Computed values

We ran rev-vdW-DF2 on ordered Sn₀.₅Ge₀.₅SSe (Cm) and found that its mean atomic volume is 23 Å³ per atom. We ran MACE-MPA-0 (machine-learned potential) on an Al₂Cu₃Hf₂Ni(112̄0) slab (P3m1) (6.2 Å thick film) and found that its E_surf is 1.6 J/m2. When a Ge₂Ti₂W(100) slab (P4/mbm) (13.2 Å thick film) is calculated with PBEsol, the E_surf is 2.4 J/m2. When TaNbNi2Si2 (Pmn21) is calculated with SevenNet-l3i5 (machine-learned potential), the mean atomic volume is 14 Å³ per atom. When ordered FeTe₀.₇₅Se₀.₂₅S (Cm) is calculated with r²SCAN, the N(E) within ~0.4 eV of E_F is 0.511 states/eV per atom and the mixing energy relative to FeSeS and FeTeS in the P2/m structure is 17.20 meV per atom. We ran HSE06 on Li2TlAlSe4 (I-4) and found that its calculated maximum gap around the Fermi energy is 2.414 eV and its calculated E_LUMO − E_HOMO is 2.414 eV. We ran HSE06 on Zr2Rh2SbAs (P-4m2) and found that its ρ_calc is 8.318 g/cm³, its mean distance to the closest neighbouring atom is 2.659 Å, its mean Sb–neighbor distance (4 nearest neighbors) is 2.689 Å and its mean As–neighbor distance (4 nearest neighbors) is 2.644 Å. When Hf4NiAl (P4/mcc) is calculated with PBEsol, the K_0 is 125 GPa. When Ga substituting for Zn in NaZnP (P63/mmc) (1 in 8) is calculated with DD-RSH-CAM (remark: doubtful: a missing or small moment may come from starting with too little spin, or none), the calculated maximum gap around the Fermi energy is 1.276 eV, the total spin magnetic moment of the cell is 0.000 μ_B and the largest local spin magnetic moment μ_spin is 0.000 μ_B. When Se substituting for Sb (site 1 of 5) in InGa5AsSb5 (P3m1) (1 in 20) is calculated with PBEsol (remark: doubtful), the substitutional energy is -0.2 eV. When a Rh₂ScSi₂(100) slab (I4/mmm) (3.9 Å thick film) is calculated with r²SCAN, the mean distance to the closest neighbouring atom is 2.390 Å, the slab thickness d between the centres of the outermost atoms is 2.375 Å and the closest atom–atom distance is 2.308 Å. When substitutional niobium on the hafnium site (Nb_Hf) (site 2 of 2) in GaHf₄N₂Sn (P6̄m2) (1 out of 16) is calculated with optPBE-vdW, the N(E) within ~0.4 eV of E_F is 0.393 states/eV per atom. We ran r²SCAN on a neutral francium self-interstitial (Frᵢ) in Fr₂Ni₃S₄ (Fmmm) (supercell size: 36 atoms, reference: pure elements) and found that its defect formation energy is 1.7 eV. When a neutral aluminum vacancy defect (Vac_Al) (2-fold site) in Al₅Rh (I4/mcm) (supercell of 48 atoms) is calculated with r2SCAN+SOC, the N(E) within ~0.4 eV of E_F is 0.329 states/eV per atom. We ran SG4 on substitutional cadmium on the indium site (Cd_In) (next to 2 Hg and 4 Te) in HgIn₂Te₂ (P1̄) (1 out of 12) (remark: doubtful: it includes the strain energy of another functional's geometry) and found that its substitutional energy is 0.1 eV. When Hf₂In₃Zr (Cmmm) is calculated with HSE06, the calculated E_gap is 0.0 eV. When a neutral manganese vacancy defect (Vac_Mn) (next to 4 Ir and 4 Mn) in AlIrMn₂ (F4̄3m) (supercell size: 32 atoms, reference: pure elements) is calculated with PBEsol (remark: doubtful: the cells may be in different spin or electronic states, so their differences needn't come from the stated change), the defect formation energy is 3.3 eV. When In substituting for Fe in Co2FeAl (Fm-3m) (1 in 8) is calculated with HSE06, the N(E) within ~0.4 eV of E_F is 0.370 states/eV per atom, the spin polarization P close to the Fermi level is -24.52 %, the total spin magnetic moment of the cell is 39.41 μ_B and the largest local spin magnetic moment μ_spin is 3.201 μ_B. We ran r²SCAN on Bi substituting for Ge in BaSrGeSe4 (P21/m) (1 in 4) and found that its substitutional energy is 1.8 eV. When a PdPt₂Te₆(112̄0) slab (P3̄1m) (10.5 Å thick film) is calculated with optB86b-vdW (remark: doubtful: the cell, or its vacuum, may be too small for this result), the work function φ is 5.0 eV. We ran HSE06 on Rb5K3Th2Se8 (P1) and found that its mixing energy relative to K₄ThSe₄ and Rb₄ThSe₄ in the C2/m structure is 1.940 meV per atom. When a N₄Nb₂VZr(100) slab (Imm2) (5.9 Å thick film) is calculated with r2SCAN+SOC (remark: doubtful: it includes the strain energy of another functional's geometry), the E_surf is 2.6 J/m2. We ran PBEsol on a (010) film of RbAg2Cl3 (about 8 Å thick (on the ordered crystal's own axes)) and found that its ionization energy is 5.6 eV. When substitutional phosphorus on the carbon site (P_C) (next to 5 Nb) in CNNbTi (P6̄m2) (8.33% P substitution) is calculated with r²SCAN, the lattice parameter a is 3.645 Å, the lattice parameter c is 13.02 Å, the average bond length at the dopant site (5 nearest neighbors) is 2.331 Å and the volume change per atom is 2.108 %. When the (100) surface of CrRu2 (C2/m) (9.3 Å film) is calculated with HSE06, the calculated E_gap is 0.0 eV. We ran PBEsol on cabriite (CuPd₂Sn) and found that its mean atomic volume is 15 Å³ per atom. When AgO₃PSZn (P1) is calculated with LDA (remark: doubtful: it includes the strain energy of another functional's geometry), the E_f is -1.5 eV atom⁻¹. When AlFeMn₂ (F4̄3m) is calculated with PBEsol (remark: doubtful: a reported test of magnetic order or of stability may not show what is said of it), the largest local spin magnetic moment μ_spin is 2.290 μ_B. We ran HSE06 on an ordered ScP₀.₅As₀.₅(112̄0) slab (P6₃/mmc) (7.5 Å thick film) (remark: doubtful: this k-mesh is coarse for a metal) and found that its electron affinity (EA) is 4.1 eV. When Cd₃Zr (Pm3̄m) is calculated with LDA, the N(E) within ~0.4 eV of E_F is 0.769 states/eV per atom. When Zr substituting for Ta in HfTaN (P4/nmm) (1 in 8) is calculated with r²SCAN, the N(E) within ~0.4 eV of E_F is 0.436 states/eV per atom. We ran r²SCAN on the (100) surface of V7W2Mo2 (C2/m) (5.4 Å film) and found that its mean distance to the closest neighbouring atom is 2.480 Å, its slab thickness d between the centres of the outermost atoms is 4.689 Å and its closest atom–atom distance is 2.441 Å.